DFT results

## InGaZnO4 in a low-density amorphous state at 5.24 g/cm³, O atom (bonded to 2 In and 1 Ga; 3.29 Å from the defect) at an O vacancy (charge 0; the missing O was bonded to 2 Ga and 1 Zn; nearest metals Zn at 1.4 Å, Ga at 1.7 Å, Ga at 2.8 Å, Ga at 3.6 Å and In at 3.7 Å)
r2SCAN results
remark: such values missed their lab check; a learned potential made the glass
¹⁷O C_Q: 4.75 MHz
asymmetry η_Q of the quadrupole coupling tensor: 0.22